Simulation summary

We ran PBEsol on AlGa4InAs6 (space group #156) (-1.5% strain along the [0001] axis, no transverse cell relaxation) and found that its mean nearest-neighbour (NN) spacing is 2.450 Å, its d_min(As–first shell) is 2.429 Å and its longest As bond length in the first coordination shell is 2.602 Å.
We ran PBE on BiSbS3 (space group #5) (+2.4% (100) biaxial strain) and found that its average volume per atom is 29.8 Å³ per atom.
We ran LDA on Ga2FeMoGe2 (space group #115) (under uniaxial strain of -1.6% in the [100] direction) and found that its mean density of states in a window of roughly ±0.2 eV centred on EF is 0.776 states/eV per atom, its spin polarization ratio near the Fermi energy is -11.44 %, its highest spin magnetic moment among all atomic sites is 1.469 Bohr magnetons, its energy difference ΔE with respect to the unstrained lattice is 0.855 meV per atom and its uniaxial stress σ (positive in tension) is -1.248 GPa.
We ran PET-OMat-S (machine-learned potential) on ordered In0.2Ga0.8As (space group #160) and found that its average volume per atom is 25.0 Å³ per atom.
We ran revTPSS on FeBiO3 (space group #161) (+0.5% (0001) biaxial strain) (remark: not the ground state) and found that its magnetic moment is 0.67 Bohr magnetons per atom. Experiment gives FeBiO3 (perovskite) a saturation moment per atom of 0.01 μB (in a saturating field, 5 K, weak ferromagnetism of canted antiferromagnet, epitaxial film, SQUID magnetometry).
When elpasolite YLiCs2Cl6 (under uniaxial strain of +1% in the [110] direction) is calculated with GLLB-SC, the electron effective mass is 1.30 m0.
When LaYO3 (space group P3m1) (+1% uniaxial strain along [0001]) is calculated with PBEsol, the average transverse strain is -0.253 %.
We ran WC on α-AlF3 (space group #167) (remark: doubtful) and found that its reciprocal of the direction-averaged inverse hole effective mass is 3.166 m0.